With r²SCAN+rVV10, we obtain for mercury indium selenide (HgIn₂Se₃) (C2/m) a mean Bader basin volume (Hg) of 27.1 Å³, a mean Bader basin volume (In) of 20.8 Å³ and a mean Bader basin volume (Se) of 36.1 Å³. With DFT-r2SCAN, we obtain for lithium copper thorium sulfide (LiCuThS₃) (Cmcm) a mean Bader basin volume (Li) of 4.6 Å³, a mean Bader basin volume (Cu) of 13.4 Å³, a mean Bader basin volume (Th) of 20.4 Å³ and a mean Bader basin volume (S) of 29.9 Å³. Calculations on C₉H₈BrIOSe (P2₁) with r²SCAN+rVV10 yield a mean Bader basin volume (C) of 11.0 Å³, a mean Bader basin volume (H) of 5.7 Å³, a mean Bader basin volume (O) of 16.1 Å³, a mean Bader basin volume (Se) of 27.5 Å³, a mean Bader basin volume (I) of 45.2 Å³ and a mean Bader basin volume (Br) of 35.7 Å³. With r²SCAN+rVV10, we obtain for LiPb2Br6 (Pnnm) a mean Bader basin volume (Li) of 3.9 Å³, a mean Bader basin volume (Pb) of 23.5 Å³ and a mean Bader basin volume (Br) of 38.6 Å³. With DFT-r2SCAN, we obtain for intermetallic TiV₂Mo (P4/mmm) a mean Bader basin volume (Ti) of 12.5 Å³, a mean Bader basin volume (V) of 14.1 Å³ and a mean Bader basin volume (Mo) of 19.0 Å³. With DFT-r2SCAN, we obtain for europium yttrium tantalum oxide (EuY₂TaO₇) (Cmcm) a mean Bader basin volume (Eu) of 15.4 Å³, a mean Bader basin volume (Y) of 12.2 Å³, a mean Bader basin volume (Ta) of 9.0 Å³ and a mean Bader basin volume (O) of 14.0 Å³. With r²SCAN+U, we obtain for CaMn(SeO₄)₂ (R3̄) a mean Bader basin volume (Ca) of 13.4 Å³, a mean Bader basin volume (Mn) of 10.0 Å³, a mean Bader basin volume (Se) of 8.0 Å³ and a mean Bader basin volume (O) of 14.0 Å³. Calculations on La3AgAl (C2/m) with DFT-r2SCAN yield a mean Bader basin volume (La) of 27.8 Å³, a mean Bader basin volume (Ag) of 30.9 Å³ and a mean Bader basin volume (Al) of 32.2 Å³. Calculations on CaGeSe₂ (P2₁/m) with r²SCAN+rVV10 yield a mean Bader basin volume (Ca) of 13.6 Å³, a mean Bader basin volume (Ge) of 19.5 Å³ and a mean Bader basin volume (Se) of 32.7 Å³. With r²SCAN+rVV10, we obtain for intermetallic CaBi₄ (C2/c) a mean Bader basin volume (Ca) of 16.0 Å³ and a mean Bader basin volume (Bi) of 35.8 Å³. With DFT-r2SCAN, we obtain for FeCo2Ni3 (P21/m) a mean Bader basin volume (Fe) of 10.5 Å³, a mean Bader basin volume (Co) of 10.8 Å³ and a mean Bader basin volume (Ni) of 10.9 Å³. With DFT-r2SCAN, we obtain for CaMg4Ge3 (P4/mmm) a mean Bader basin volume (Ca) of 16.0 Å³, a mean Bader basin volume (Mg) of 7.1 Å³ and a mean Bader basin volume (Ge) of 43.5 Å³. Calculations on hemimorphite (Zn₄Si₂O₇(OH)₂·H₂O) with DFT-r2SCAN yield a mean Bader basin volume (Zn) of 10.9 Å³, a mean Bader basin volume (H) of 2.4 Å³, a mean Bader basin volume (Si) of 2.8 Å³ and a mean Bader basin volume (O) of 17.1 Å³. Calculations on intermetallic Y₂RhPd (P4/mmm) with DFT-r2SCAN yield a mean Bader basin volume (Y) of 15.0 Å³, a mean Bader basin volume (Rh) of 26.2 Å³ and a mean Bader basin volume (Pd) of 26.4 Å³. With DFT-r2SCAN, we obtain for intermetallic CaLa₃Ru (Pmmm) a mean Bader basin volume (Ca) of 33.1 Å³, a mean Bader basin volume (La) of 39.6 Å³ and a mean Bader basin volume (Ru) of 33.1 Å³. Calculations on intermetallic YNiGa (P6̄2m) with DFT-r2SCAN yield a mean Bader basin volume (Y) of 15.1 Å³, a mean Bader basin volume (Ni) of 18.7 Å³ and a mean Bader basin volume (Ga) of 19.1 Å³.